First-principles data

vdW-DF-C09 run on Pt3 S1 Se4 Te1 in Cm (remark: doubtful: it includes the strain energy of another functional's geometry) finished: energy of mixing from Pt3S2Se4 and Pt3Te2Se4 in the C2/m structure = 6.454 meV/atom